First-principles data

1. ZnMg₂Te₃ (Pnnm), lithium substituting for magnesium: derived from HSE06, and from the study of a defect (r2SCAN+rVV10, against HSE06's band edges, with one trapped carrier's self-interaction removed) distance of the dopant's acceptor level from the nearer band edge 0.56 eV
2. HfTi2O6 (Pbcn): HSE06 (on a learned potential's structures, which DFT didn't relax again where its forces were small, with any size correction from that potential's own relaxations, and in HSE06's lattice) (remark: here with no correction for the supercell's size) migration barrier for interstitial Cu along the easiest path, by HSE06 0.8 eV
3. Be7P3ON9 (Pmc21): r2SCAN+rVV10 net magnetic moment 0.0 μB/atom
4. RuTiTe(110) slab (F4̄3m): r2SCAN (remark: on (110), C next to Ru and Ti, H to Ru) barrier to splitting adsorbed CH4 in r2SCAN 0.65 eV, transition-state energy for splitting CH4 in r2SCAN 0.42 eV
5. KGe₃P₃ (C2/m): r2SCAN+rVV10 shear modulus 17 GPa, Young's modulus 43 GPa
6. Sc₆B₈NF (P3m1): r2SCAN shear modulus 142 GPa, Young's modulus 335 GPa
7. NbTa₃(331) slab (Fm3̄m): r2SCAN+rVV10 surface energy 3.0 J/m2
8. CsRb₂Cu₃As₂O₈ (R3̄m), oxygen monovacancy: the study of a defect (r2SCAN, against HSE06's band edges) mid-gap formation energy of an O vacancy at the oxygen-poor limit 0.37 eV
9. Al₂ZnTe₂Se₂ (C2): r2SCAN+rVV10 bulk modulus 42 GPa
10. Al₄BeP₄Se (Pmn2₁): r2SCAN shear modulus 51 GPa, Young's modulus 128 GPa
11. Al₁₃AsP₁₀Se₃(213̄0) slab (P3): r2SCAN+rVV10 (remark: may be polar) surface energy 1.0 J/m2
12. Ti₁₉N₂₀ (P1̄): r2SCAN shear modulus 197 GPa, Young's modulus 481 GPa
13. DyLiOF₂(010) slab (Cmcm): r2SCAN (remark: 4f levels left out) ionization energy 4.9 eV
14. Ag₅Cu₂Pt(111) slab (P4/mmm): r2SCAN work function 4.5 eV
15. NiGe₂ (nickel digermanide) (Cmce), (210) slab, nonmagnetic calculation: r2SCAN work function 4.6 eV
16. TiMgLiSbO₆ (R3): r2SCAN net magnetic moment 0.0 μB/atom